Computed values

| Formula | Symmetry | Case | Theory | Result | experiment |
|---|---|---|---|---|---|
| ZnIn2Te4 | I-4 | - | HSE06+D3 | calculated minimum direct energy gap 1.83 eV; ρ 6.00 g/cc; E_hull (compound itself excluded from the hull) -19 meV per atom | smallest direct gap 1.87 eV (reflectivity), density 5.83 g/cm³ (defect chalcopyrite) |
| 1.5 µm Al3InP4 film with a doping density of 2 × 10^15 cm^-3 | - | - | VASP (mBJ) | VBR 104 V; electron drift velocity at the breakdown field 0.629 10⁷ cm/s | - |
| Li2SrGe | Pmmn | (010) surface | GGA-PBE | surface energy σ 0.6 J/m2 | - |
| CuBe2AlTe4 | I-42m | - | r2SCAN+rVV10 | magnetization M 0.0 μB per atom | - |
| tetragonal ordered Rb0.5Na0.5AlSi | P4/nmm, No. 129 | - | r²SCAN | ρ 2.52 g/cc; E_hull (compound itself excluded from the hull) 6 meV per atom; cohesive energy 3.18 eV per atom; D(EF) 0.15 per eV per atom | - |
| Si: the Si(001) surface with 2 P, 1 Si and 1 H added, structure bccd73 | - | - | r²SCAN | net change in energy since the start -0.37 eV | - |
| orthorhombic B6Ni12Ra | Cmc21, No. 36 | (001) surface, different cut, spin-unpolarized | r²SCAN | surface energy σ 1.9 J/m2 | - |
| (Na, Sb)-codoped SnS (10^19.6 and 10^20.3 cm⁻³, respectively) grown at 700 °C and an anion share of 0.8 | - | - | Our DFT code (r2SCAN) | log10 of the hole concentration in cm⁻³ 20.27; acceptor ionization energy EA 0.00141 eV; log₁₀ solid solubility (cm⁻³) 20.87; supersaturation of the dopant 0.0123 eV | - |